With r²SCAN, we obtain for titanium nickel stannide (TiNiSn) (space group P6$_{3}$mc, No. 186) a formation enthalpy of -0.5 eV atom⁻¹.
Calculations on BaO$_{5}$RuSn (space group R-3m, No. 166) with r²SCAN yield a formation enthalpy of -1.9 eV atom⁻¹.